DFT results

With SCAN+rVV10, we obtain for hexagonal CsBrClF (space group P6_3mc) (remark: doubtful: it includes the strain energy of another functional's geometry) an alloy formation enthalpy from the P63/mmc parent compounds CsBrF2 and CsBrCl2 of -0.987 meV per atom.